Computed values

According to r2SCAN ΔSCF on r2SCAN+rVV10 geometries, a C atom (in a molecule with no bond to the surface; bonded to 2 H, C and S) of intact adsorbed BuSH on amorphous SiO<sub>2</sub> surface with OH at an areal density of 4.1 nm⁻² (adsorbed at an areal density of 0.69/nm²) (remark: its lab check passed, but had no case like this; one small patch, and a learned potential made the glass; the surface is metastable, as it has a lower form) has a binding energy E<sub>b</sub> of the carbon 1s level with respect to the vacuum level of the surface without adsorbates (calibrated to one measured line) of 291.31 eV.